Simulation summary

crystal; case; theory; remark; result
polar o-phase (Pca21) HfO2 (001) film with 2 layers of metal ions and vacuum on both sides; c as polar axis, both surfaces F-substituted, each with 2 × (2 F for one O) per 26 Å², P+ and P− faces as cut; LDA on r2SCAN+rVV10 geometries; "not checked against measurements; the film left that phase as it relaxed, and what it became depends on the search"; "excess energy per surface area (mean of both faces, relative to the crystal and free HF and H2O at 0 K) -1.516 J/m²; energy relative to the bulk monoclinic (P21/c) phase and free HF and H2O at 0 K -1190.9 meV per cation; vacuum level at the polarization's positive face minus that at its negative face 0.00 eV"
Pbcn ZrO2 (101) slab in vacuum (12 cation layers); indexing cell: 5.0 × 5.6 × 5.2 Å, adsorbates: none; r2SCAN+rVV10; "not checked against measurements; the Pbcn crystal isn't quite a minimum; the film left that phase as it relaxed, and what it became depends on the search"; "excess energy per surface area (mean of both faces, relative to the crystal) 1.270 J/m²; energy relative to the bulk monoclinic (P21/c) phase 410.3 meV per cation; magnitude of the difference between its faces' vacuum levels 0.00 eV"